crystal & symmetry & functional & calculated VBM–CBM gap [eV] \\
\hline
Rh10TiGe5 & Pm & HSE & 0.00 \\